Simulation summary

r2SCAN meta-GGA gives Mn diffusion along the Σ9 (114)[1-10] symmetric tilt grain boundary in fcc Cu (remark: this method missed its lab check; may depend on the cell's width) a barrier to manganese migration by an interstitial or interstitialcy mechanism along [1-10] of 0.46 eV and a barrier to manganese migration by an interstitial or interstitialcy mechanism along [22-1] of 1.02 eV.